Computed values

PBE+D3(BJ) run on HfTiSSe₃ (P3m1), substitutional Cl impurity at the Se site (ClSe) (site 3 of 3), sublattice concentration 1/12 finished: substitution energy E_sub = -0.80 eV
rSCAN run on HfPdSi (Pnma) finished: calculated HOMO-LUMO gap = 0.000 eV
DFT (PBE) run on GdYSb₂ (R3̄m) finished: mean density of states in a window of roughly ±0.4 eV centred on E_F = 0.346 states/eV per atom, spin polarization near the Fermi level = -46.82 %, highest spin magnetic moment among all atomic sites = 6.958 μB
DFT-LDA run on TiNbGe₄ (1 1 0) (F222), film thickness 4.3 Å finished: calculated band gap = 0.00 eV
r2SCAN meta-GGA run on AlB3P2Sb2 (Cmm2), Zn substituting for B (next to 2 P and 2 Sb), 1 in 12 finished: lattice parameter a = 7.204 Å, cell parameter along the b axis = 7.391 Å, c lattice constant = 5.244 Å, average of the 4 shortest interatomic distances from the doping site = 2.454 Å, relative change in volume per atom = 2.325 %
r2SCAN meta-GGA run on PtNi4Al5 (P4/mmm), (110) surface, 8.2 Å film finished: mean density of states in a window of roughly ±0.2 eV centred on E_F = 0.449 states/eV per atom
DFT (PBE) run on TaW₂ (0 0 1) (Fmmm), film thickness 20.3 Å finished: E_surf = 3.25 J m-2
DFT-LDA run on Ta₅NbN₆ (101̄0) (P6̄2m), film thickness 9.0 Å (remark: doubtful: it includes the strain energy of another functional's geometry) finished: E_surf = 3.87 J m-2
HSE06@PBE run on wurtzite CdS (P6₃mc), neutral vacancy on the S sublattice (VS), 36-site supercell finished: calculated maximum bandgap in the neighbourhood of the Fermi energy = 2.639 eV, calculated HOMO-LUMO gap = 2.639 eV [measured: undoped CdS (P63mc): band gap = 2.45 eV (298 K)]
EAM (force field) run on Mg₂Ag₅ (0 0 1) (C2/m), film thickness 13.2 Å finished: E_surf = 0.91 J m-2
DFT-LDA run on Ga₃AlP₃As (0 1 0) (Cm), film thickness 7.9 Å finished: electron affinity = 4.38 eV
PBE+D4 run on Sr₄As₂O (1 0 0) (I4/mmm), film thickness 9.7 Å finished: electron affinity = 1.99 eV
rSCAN run on 3R-MoTe2 (R3m), sheet, 3 layers (remark: doubtful) finished: E_vac − E_VBM = 5.05 eV [measured: MoTe2 (P63/mmc): ionisation energy = 4.9 eV ((0001) face, photoemission)]
HSE06@PBE run on CaPbF₄ (0 1 0) (P2₁/m), film thickness 5.6 Å finished: E_vac − E_VBM = 7.38 eV
r2SCAN meta-GGA run on P, substitutional Sb atom (SbP) in a sheet, with 5.56% antimony finished: thickness excluding van der Waals radii = 1.633 Å, average of the 3 shortest interatomic distances from the doping site = 2.543 Å, areal strain based on area per atom = 2.663 %
SevenNet-0+D3(BJ) (machine-learned potential) run on Mg₂CdZnS₄ (P3m1) (remark: without LO-TO splitting) finished: top zone-centre optical mode = 360 cm^-1
DFT-LDA run on L10 NiFe (1 0 1) (P4/mmm), film thickness 12.3 Å (remark: doubtful: it includes the strain energy of another functional's geometry) finished: E_surf = 2.94 J m-2
PET-OMat-S (machine-learned potential) run on P₄Te₃ (R3̄m), neutral P antisite on the Te site (PTe) (site 2 of 2), supercell of 28 atoms, under tellurium-rich conditions (remark: doubtful: it includes the strain energy of another functional's geometry) finished: energy of formation = -0.71 eV
rigid-ion Morse (force field) run on SnO₂ (0 1 0) (Pbca), film thickness 9.7 Å finished: E_surf = 2.31 J m-2
DFT (PBEsol) run on alpha-quartz GeO₂ (P3₂21), neutral O self-interstitial (Oᵢ), supercell of 27 atoms, under oxygen-rich conditions finished: energy of formation = 1.77 eV
DFT (PBEsol) run on CuAl7 (C2/m) finished: lattice parameter a = 9.698 Å, cell parameter along the b axis = 5.623 Å, c lattice constant = 4.801 Å
DFT (PBE) run on Pb₂Be₂MgS₅ (C2/m) finished: lattice parameter a = 15.84 Å, cell parameter along the b axis = 3.651 Å, c lattice constant = 10.46 Å, density = 4.160 g/cc, avg. NN distance r_NN = 2.292 Å, lattice parameter β (conventional cell) = 125.5 °
r2SCAN meta-GGA run on NbWMo₂ (Cmm2) finished: mean density of states in a window of roughly ±0.2 eV centred on E_F = 0.446 states/eV per atom, average band velocity magnitude at E_F = 7.236 10⁵ m/s
AM05 run on hexagonal CsMgCl₃ (112̄0), film thickness 14.9 Å finished: electron affinity = 1.53 eV
PW91 run on L12-ordered AgAu₃ (remark: doubtful: it includes the strain energy of another functional's geometry) finished: ΔE_mix vs. Fm3̄m Au and Fm3̄m Ag = -47.07 meV/atom
PET-MAD-S 1.6 (machine-learned potential) run on TiW₂ (0001) (P3̄m1), film thickness 11.0 Å finished: E_surf = 4.05 J m-2
DFT (PBE) run on Sb₂Se₃, sheet finished: E_vac − E_VBM = 5.36 eV
DFT (PBE) run on SnGe (R3̄m) finished: mean atomic volume = 30.4 Å3/atom
DFT (PBE) run on Ba₂TiNbS₆ (101̄0) (P3̄m1), film thickness 5.8 Å finished: electron work function = 3.37 eV
DFT-LDA run on 2H-MoS₂ (P6₃/mmc), substitutional Fe impurity at the Mo site (FeMo), sublattice concentration 1/8 (remark: doubtful) finished: total spin magnetic moment of the cell = 2 μB
r²SCAN+rVV10 run on ZrMoSe₂Te₂ (Pm), neutral vacancy on the Se sublattice (VSe) (site 2 of 2), 24-atom supercell, referenced to the pure elements finished: energy of formation = 2.79 eV
DFT (PBE) run on WMoSi₄ (1 0 0) (C2/m), film thickness 7.8 Å (remark: doubtful: it includes the strain energy of another functional's geometry) finished: E_surf = 2.45 J m-2